First-principles data

Within DFT-HSE06, Hf on La's site next to interstitial O in hexagonal La2O3 (P-3m1) (charge 0, spin 1/2, about Cs symmetry, nucleus: La with 7 O at 2.37 to 2.71 Å, 2.56 Å from the atom with the most spin, mean of 2 alike) (remark: this charge is never the stable one; the isotropic part lacks core polarization) is found to have a lanthanum-139 principal hyperfine constant closest to zero of -8.82 MHz, a principal ¹³⁹La hyperfine coupling of second-largest magnitude of -11.6 MHz and a principal ¹³⁹La hyperfine coupling of largest magnitude of -13.1 MHz.